formula	symmetry	case	theory	remark	E_surf [J/m^2]
(100) NiZrSi surface	Imm2	film thickness 9.8 Å	PBEsol	-	2.45
NaCoF3	Pnma	(100) surface, 11.2 Å film	HISS	not the ground state; doubtful: it includes the strain energy of another functional's geometry	0.57
(001) CdTlBr3 surface	Pnma	film thickness 22.8 Å	r2SCAN	-	0.12
(11-20) PbYbLi surface	P-6m2	film thickness 9.7 Å	HSE06	doubtful: it includes the strain energy of another functional's geometry	0.78
(100) ScYSi surface	I4/mmm	film thickness 8.3 Å	PET-OMat-S (machine-learned potential)	-	1.10
(010) Hg4CdTe5 surface	Imm2	film thickness 11.5 Å	PBEsol	-	0.18
ZnSb2	P21/c	(001) surface, 4.3 Å film	BEEF-vdW	doubtful: it includes the strain energy of another functional's geometry	0.38
(100) Sc5PSe4 surface	I4/m	film thickness 17.0 Å	HSE06	doubtful: it includes the strain energy of another functional's geometry	0.94